When hafnium oxide (HfO₂) (C2/m) is calculated with LDA, the computed band-gap energy is 4.8 eV. When HfO2 (monoclinic, P21/c) is measured, the band gap is 5.7 eV.
We ran MACE-MPA-0+D3(BJ) (machine-learned potential) on Ga₆PAs₅ (Cm) (-0.75% (001) biaxial strain) and found that its strain energy per atom is 1.299 meV per atom and its average in-plane stress (σxx + σyy)/2 (tensile > 0) is -1.253 GPa.